{"compound": "InGaN2", "space_group": "P-3m1, trigonal", "method": "PBEsol", "remark": "doubtful", "hole mass (harmonic mean over directions) [m_e]": 0.662}
{"compound": "CaAsP", "space_group": "Pna2_1, orthorhombic", "method": "mBEEF", "remark": "doubtful", "hole mass (harmonic mean over directions) [m_e]": 3.330}
{"compound": "LiScSn2O6", "space_group": "R3", "method": "vdW-DF", "remark": "doubtful", "hole mass (harmonic mean over directions) [m_e]": 5.271}
{"compound": "ErAlB2O6", "space_group": "R-3, rhombohedral", "method": "HSE06", "remark": "doubtful", "hole mass (harmonic mean over directions) [m_e]": 2.139}
{"compound": "Y2ScInN4", "space_group": "Pmmm, orthorhombic", "system": "in the Y2ScGaN4 lattice", "method": "EV93", "hole mass (harmonic mean over directions) [m_e]": 0.386}
{"compound": "double perovskite LiLa2TaO6", "method": "PBEsol", "remark": "doubtful", "hole mass (harmonic mean over directions) [m_e]": 1.470}
{"compound": "Rb2CaMgAs2", "space_group": "P-4m2, tetragonal", "method": "r2SCAN", "remark": "doubtful", "hole mass (harmonic mean over directions) [m_e]": 1.786}
{"compound": "orthophosphoric acid (H3PO4)", "space_group": "Cm, monoclinic", "system": "external pressure of 2 GPa", "method": "r2SCAN+D3(BJ)", "remark": "doubtful", "hole mass (harmonic mean over directions) [m_e]": 2.684}
{"compound": "titanium(II) chloride (TiCl2)", "space_group": "Fmm2, orthorhombic", "system": "under biaxial strain of +0.5% in the (010) plane", "method": "rVV10", "remark": "doubtful", "hole mass (harmonic mean over directions) [m_e]": 1.429}
{"compound": "MoCl6", "space_group": "P-31m, trigonal", "method": "TASK", "hole mass (harmonic mean over directions) [m_e]": 2.750}
{"compound": "SrAu2SiS4", "space_group": "I222, orthorhombic", "method": "TASK", "hole mass (harmonic mean over directions) [m_e]": 0.659}
{"compound": "C16H10HgN4S4", "space_group": "C2, monoclinic", "method": "r2SCAN+D3(BJ)", "remark": "doubtful", "hole mass (harmonic mean over directions) [m_e]": 8.625}
{"compound": "AlSiO3", "space_group": "P-31m, trigonal", "method": "GLLB-SC", "hole mass (harmonic mean over directions) [m_e]": 0.979}
{"compound": "Ag2HgSiS2Se2", "space_group": "C2, monoclinic", "method": "PBEsol", "remark": "doubtful: the gap is so narrow that the bands may be inverted", "hole mass (harmonic mean over directions) [m_e]": 0.920}
{"compound": "krypton (Kr)", "space_group": "Fm-3m, cubic", "system": "external pressure of 2 GPa", "method": "GLLB-SC", "remark": "doubtful", "hole mass (harmonic mean over directions) [m_e]": 1.617}
{"compound": "BaInGaO4", "space_group": "Imma, orthorhombic", "method": "PBEsol", "remark": "doubtful", "hole mass (harmonic mean over directions) [m_e]": 2.710}
{"compound": "TiRuFeGe", "space_group": "F-43m, cubic", "method": "r2SCAN", "hole mass (harmonic mean over directions) [m_e]": 0.254, "median energy of the optical transitions [eV]": 2.659}
{"compound": "C16H4Cl4N4", "space_group": "P-1, triclinic", "system": "external pressure of 1.5 GPa", "method": "rVV10", "remark": "doubtful", "hole mass (harmonic mean over directions) [m_e]": 1.408}
{"compound": "phosphoryl tribromide (POBr3)", "space_group": "Pmn2_1, orthorhombic", "method": "HSE06+D3", "remark": "doubtful", "hole mass (harmonic mean over directions) [m_e]": 2.208}
{"compound": "SiO2", "space_group": "P6322", "system": "-1.6% uniaxial strain along [11-20]", "method": "PBEsol", "remark": "doubtful: two programs disagree under PBEsol", "hole mass (harmonic mean over directions) [m_e]": 1.673, "uniaxial stress, positive in tension [GPa]": -1.094}
{"compound": "Pb5S2SeTe2", "space_group": "I4mm, tetragonal", "system": "under biaxial strain of +1.6% in the (110) plane", "method": "r2SCAN", "hole mass (harmonic mean over directions) [m_e]": 0.344, "energy relative to the unstrained cell [meV/atom]": 4.392, "mean in-plane stress, positive in tension [GPa]": 1.380}
{"compound": "Ba3MoO6", "space_group": "C2/m, monoclinic", "method": "LDA", "hole mass (harmonic mean over directions) [m_e]": 1.832}
{"compound": "CaCdOS", "space_group": "P6_3mc, hexagonal", "system": "uniaxial strain ∥ [0001]: +1%", "method": "r2SCAN", "hole mass (harmonic mean over directions) [m_e]": 0.565}
{"compound": "C6H4F8N2O6", "space_group": "P-1, triclinic", "system": "external pressure of 0.5 GPa", "method": "rVV10", "remark": "doubtful", "hole mass (harmonic mean over directions) [m_e]": 6.287}